Computed values

* ReCrCaSrO$_6$ (space group #216): PW91 (remark: doubtful: it includes the strain energy of another functional's geometry) energy of mixing from Sr2CrReO6 and Ca2CrReO6 in the Fm-3m structure 2.544 meV/atom